Calculated properties

solid Ti(C6H10NO2)2(OtBu)2 (C6H10NO2 has SMILES CC([O-])=CC(=O)N(C)C), molecular crystal, space group C2/c, 2 formula units per primitive cell / rev-vdW-DF2 (remark: this method missed its lab check on differences between like compounds; this functional's sublimation energies depend on the pseudopotentials) / static sublimation energy (no vibrations): 155.0 kJ/mol / sublimation enthalpy at 298 K (estimated as the static energy minus 2RT): 150.1 kJ/mol / energy to separate the crystal into unrelaxed molecules: 165.6 kJ/mol / energy change of a free molecule on relaxing from its shape in the crystal: -10.6 kJ/mol